Computed values

Si2H6 adsorbed on Cl-precovered (9.1 nm⁻²) Si-terminated NbSi2(10-12), surface cell area 1.53 nm² by rev-vdW-DF2 (remark: the layer has a lower arrangement that the search missed; the search may have missed a lower arrangement of the layer; may include a further rebuilding of the surface; a rough estimate, and no saddle) => energy required to push the molecule through the adsorbed layer, relative to the gas 1.50 eV
Pt(CH2CHCH2)2 adsorbed on Si-terminated PtSi(011) (axes b < a < c) precovered with 5.7 I per nm², 1.58 nm² cell by optB88-vdW//rev-vdW-DF2 (remark: a rough estimate, and no saddle) => energy required to push the molecule through the adsorbed layer, relative to the gas 0.88 eV
Al(CH3)3 adsorbed on (110)-oriented, Al/Ir-terminated IrAl after prior adsorption of 7.8 CH3 per nm², surface cell area 1.02 nm² by r²SCAN+rVV10//rev-vdW-DF2 (remark: a rough estimate, and no saddle; the path's top lies elsewhere) => energy required to push the molecule through the adsorbed layer, relative to the gas 1.42 eV